Simulation summary

* Cs3RbK2Au3Cl3 in Cm: SCAN+rVV10 ΔH_mix relative to CsRbAuCl (R3m) and CsKAuCl (R3m) 0.798 meV per atom